Calculated properties

compound & space group & system & theory & volume of the crystal at 700 K, by ab initio dynamics [Å³ per atom] \\
\hline
CsBa$_3$CN$_5$F$_4$ & Cmme & temperature: 700, phases: crystal & r2SCAN+rVV10 & 19.88 \\
Cs$_5$Rb$_{10}$Cu$_{15}$SbO$_{40}$As$_9$ & Cm & temperature: 700, phases: crystal & r²SCAN & 19.91 \\
fluorite-type In$_2$Au & - & temperature: 700, phases: crystal & r²SCAN & 24.77 \\